The reaction Ga-O-H* + SiCl4 → Ga-O-SiCl3* + HCl (next cycle's ligand exchange; following O-H* + GaMe3 → O-GaMe2* + CH4 and then O-GaMe2* + H2O → O-GaMe(OH)* + CH4 and then O-GaMe(OH)* + H2O → O-Ga(OH)2* + CH4; the grafted Ga is bonded to one O and one OH of the surface) on α-cristobalite SiO$_2$(101) with a single-silanol density of 4.9 nm⁻² (slab area 1.63 nm² per cell) was studied in rev-vdW-DF2//r2SCAN+rVV10 (remark: not checked against measurements; the starting surface has a lower form), where its binding energy of the reactant to the surface (negative if bound) equals -0.46 eV, its ΔE$_{rxn}$ (separated reactants → separated products) equals -0.52 eV, its energy of the separated products relative to the separated reactants for the best site identified equals -0.61 eV, its ΔE$_{rxn}$ from separated reactants to products still adsorbed on the surface equals -0.89 eV and its energy change on desorption of the product molecule (adsorbed → gas) equals 0.37 eV.